First-principles data

We ran rev-vdW-DF2 on CH3CH2I adsorbed on Ru(0001) precovered with 5.9 Cl per nm² (1.02 nm² cell) and found that its minimum adsorbate–surface I–Ru distance is 2.69 angstrom, its d_max(C-H) within the adsorbate is 1.10 angstrom, its adsorbate C–C bond length is 1.51 angstrom and its adsorbate C–I bond length is 2.21 angstrom.